Simulation summary

When O diffusion along the coincidence interface of Cu(111) with C-terminated 3C-SiC(-1-1-1) (periodic interface cell with 13:9 surface cells, 13.9° between the lattices, SiC strain -1.4% × -1.4%) is calculated with RPBE (remark: the same calculation in r2SCAN missed its lab check; an idealized interface), the energy of the segregated solute minus that at its most stable site in bulk Cu is -1.12 eV.
When Co diffusion along the coherent interface of Cu(111) with two sheets of h-BN (periodic interface cell with 1:1 surface cells, 0° between the lattices, BN strain 0.7% × 0.7%) is calculated with RPBE+D4 (remark: the same calculation in r2SCAN missed its lab check; an idealized interface; its electronic state is unsure; its dispersion energy is unsure), the energy of the segregated solute minus that at its most stable site in bulk Cu is 0.00 eV.
When diffusion of silver along the Σ3 (111)[1-10] symmetrical tilt grain boundary in face-centered cubic copper is calculated with r²SCAN (remark: this method missed its lab check), the energy of the segregated solute minus that at its most stable site in bulk Cu is 0.00 eV.
We ran r²SCAN on Si diffusion along the Cu(111)/N-terminated WC-type TaN(0001) coincidence interface (periodic interface cell with 4:3 surface cells, 30° between the lattices, TaN strain -0.6% × -0.6%) (remark: this method missed its lab check; an idealized interface) and found that its energy of the segregated solute minus that at its most stable site in bulk Cu is -0.49 eV.
When Mn diffusion along the Cu(111)/O-terminated α-Al2O3(0001) coincidence interface (periodic interface cell with 13:4 surface cells, 13.9° between the lattices, Al2O3 strain -4.2% × -4.2%) is calculated with PBEsol (remark: the same calculation in r2SCAN missed its lab check; an idealized interface; metastable, as the host can rebuild around the defect), the energy of the segregated solute minus that at its most stable site in bulk Cu is -2.33 eV.